First-principles data

DFT-r2SCAN gives Sr5GeP2 (C2/c, #15) an E_form of -1.0 eV per atom. DFT-r2SCAN predicts that Ca3CSe (P63mc, #186) has an E_form of -1.0 eV per atom. DFT-r2SCAN predicts that Sc3FeC4 (Immm, #71) has an E_form of -0.5 eV per atom. DFT-r2SCAN predicts that Cu4MgO3 (Pm, #6) has an E_form of -1.0 eV per atom. Experiment gives NaAlH4 (I41/a) a formation enthalpy of -115.5 kJ/mol, or -0.1995 eV/atom (298 K). DFT-r2SCAN predicts that sodium alanate (P21/c, #14) has an E_form of -0.2 eV per atom. r²SCAN+U gives InVO3 (Cc, #9) an E_form of -2.2 eV per atom. r²SCAN+rVV10 gives CuSc2Te2F4 (Amm2) an E_form of -2.7 eV per atom. r²SCAN+rVV10 gives Bi2PdHfO6 (Pmna) an E_form of -1.9 eV per atom.